Calculated properties

Within r²SCAN+rVV10, Bi2CrS6Sb in P21/m is found to have an E_form of -0.5 eV atom⁻¹.

Within DFT-r2SCAN, RuSi3 in Cmce is found to have an E_form of -0.2 eV atom⁻¹.

GaSb2Sc in P2/m was studied in r²SCAN+rVV10, where its E_form equals -0.5 eV atom⁻¹.

Within DFT-r2SCAN, CuNi3Pd4 in P4mm is found to have an E_form of 0.0 eV atom⁻¹.

Ba3Cu2O5 in Cmcm was studied in DFT-r2SCAN, where its E_form equals -2.1 eV atom⁻¹.

Within DFT-r2SCAN, BaO5Zn4 in Cmc21 is found to have an E_form of -1.8 eV atom⁻¹.

YSnRuO6 in P-31c was studied in DFT-r2SCAN, where its E_form equals -2.1 eV atom⁻¹.

CaFeIn3O4 in C2/m was studied in DFT-r2SCAN, where its E_form equals -1.7 eV atom⁻¹.

B3Ru in P-6m2 was studied in DFT-r2SCAN, where its E_form equals -0.2 eV atom⁻¹.

As2Se3V3 in P1 was studied in r²SCAN+rVV10, where its E_form equals -0.7 eV atom⁻¹.

Within DFT-r2SCAN, C4ScTa4Zr in R-3m is found to have an E_form of -0.8 eV atom⁻¹.

Ba3P4 in Fdd2 was studied in DFT-r2SCAN, where its E_form equals -1.2 eV atom⁻¹.

InTe3V in Pc was studied in r²SCAN+rVV10, where its E_form equals -0.5 eV atom⁻¹.

Li2Sc3P3S in R3m was studied in DFT-r2SCAN, where its E_form equals -1.6 eV atom⁻¹.

NiO6SiY2 in Pna21 was studied in r²SCAN+U, where its E_form equals -3.2 eV atom⁻¹.

BLaNi in Pbca was studied in DFT-r2SCAN, where its E_form equals -0.4 eV atom⁻¹.